First-principles data

1. amorphous HfO2 with 6.7 OH per nm², inhibitor layer of CF3COOH (bound by CF3COOH + OH* → C2O2F3* + H2O), 1.19 nm² cell: rev-vdW-DF2//r2SCAN+rVV10 (remark: r2SCAN+rVV10 missed its lab check on layers' densities and losses; one patch of a glass that a learned potential made) saturation coverage (until sites run out or further molecules gain over 1.0 eV less than the first) 4.2 molecules per nm²
2. clean TiN(100), inhibitor layer of hexanethiol (bound by HexSH → C6H13S* + ½ H2), 1.78 nm² of surface per supercell: optB88-vdW//r2SCAN+rVV10 (remark: r2SCAN+rVV10 missed its lab check on layers' densities and losses) saturation coverage (until sites run out or further molecules gain over 0.9 eV less than the first) 5.6 molecules per nm²
3. bare W(110), inhibitor layer of methoxytrimethylsilane (bound by SiMe3(OMe) → SiC4H11O* + ½ H2), 1.48 nm² cell: RPBE//r2SCAN+rVV10 (remark: r2SCAN+rVV10 missed its lab check on layers' densities and losses; a molecule has in effect broken) saturation coverage (until sites run out or further molecules gain over 0.9 eV less than the first) 2.0 molecules per nm²
4. amorphous Si$_{3}$N$_{4}$ film surface with NH$_{2}$ and NH site densities of 4.3 and 4.3 nm⁻², respectively, inhibitor layer of butylamine (bound by BuNH2 → C4H11N*), 1.16 nm² of surface per supercell: HSE06-D3(BJ)//r2SCAN+rVV10 (remark: r2SCAN+rVV10 missed its lab check on layers' densities and losses; another form might fill its gaps; one patch of a glass that a learned potential made; sensitive to the site; the slab has a lower form) saturation coverage (until sites run out or further molecules gain over 0.5 eV less than the first) 1.7 molecules per nm²
5. methylated amorphous SiO2 (a model of SiOCH), with 2.8 Si-CH3 and 1.4 OH per nm², inhibitor layer of butylphosphonic acid (bound by BuPO3H2 + OH* → PC4H10O3* + H2O), 1.45 nm² cell: HSE06-D3(BJ)//r2SCAN+rVV10 (remark: r2SCAN+rVV10 missed its lab check on layers' densities and losses; another form might fill its gaps; one patch of a glass that a learned potential made; the slab may have a lower form) saturation coverage (until sites run out or further molecules gain over 0.6 eV less than the first) 0.7 molecules per nm²